At the DFT (r2SCAN) level, Ge3C (R3m, No. 160) (-2.25% uniaxial strain along [11-20], other dimensions held) (remark: doubtful: the average over energy may be far from the value at the Fermi level itself, and can even change the other way) shows an electronic density of states near the Fermi level (within about 0.2 eV) of 0.123 states/eV per atom.